{"formula": "KCaMoCl6", "sg": "P-31c, No. 163", "xc": "r²SCAN+U+rVV10", "volume [Å³/atom]": 28.8}